First-principles data

crystal; case; theory; remark; molecular E_ads, negative for exothermic adsorption [eV]
amorphous SiO2 with 4.1×10¹⁴ OH/cm²; "methoxo(methyl)bis(methylcyclopentadienyl)hafnium adsorbed on a full inhibitor layer of trimethoxy(propyl)silane (bound by Si(nPr)(OMe)3 + H* → SiC5H13O2* + CH4O; 2.8 per nm²), in-plane cell area 1.45 nm²"; rev-vdW-DF2//r²SCAN+rVV10; "not checked against measurements; one patch of a glass that a learned potential made; the slab has a lower form"; -0.66